crystal & system & functional & remark & nearest-neighbor distance of Rh [angstrom] \\
\hline
Rh_i in amorphous As$_{2}$Se$_{3}$ & charge 0, mean over cells' lowest sites & r2SCAN meta-GGA & this method missed its lab check; a learned potential made the glass; the guest binds to a flaw of the glass in some cells & 2.36 \\